{"formula": "alpha-quartz silicon dioxide", "case": "gold in an interstitial position (Au(i)), charge +2, spin 1/2, about C2 symmetry, nucleus: O with 2 Si at 1.57 to 1.64 Å, 4.17 Å from the atom with the most spin, mean of 2 alike", "xc": "DD-PBE0 on HSE06 geometries", "isotropic part of the ¹⁷O hyperfine tensor [MHz]": -0.37, "A_dip(¹⁷O) (A∥ = A_iso + 2A_dip) [MHz]": -0.74, "C_Q(¹⁷O) [MHz]": -5.43, "integrated spin magnetization in the atom's Voronoi volume [electrons]": 0.004}
{"formula": "monoclinic hafnia", "sg": "P21/c, No. 14", "case": "nickel in an interstitial position (Ni(i)), charge +3, spin 1/2, about C1 symmetry, nucleus: O with 1 Ni at 1.83 Å and 3 Hf at 2.18 to 2.22 Å, 1.83 Å from the atom with the most spin, the higher in isotropic coupling's size of 2 such", "xc": "PBEsol on HSE06 geometries", "isotropic part of the ¹⁷O hyperfine tensor [MHz]": -2.12, "A_dip(¹⁷O) (A∥ = A_iso + 2A_dip) [MHz]": 1.44, "C_Q(¹⁷O) [MHz]": -5.67, "integrated spin magnetization in the atom's Voronoi volume [electrons]": 0.003}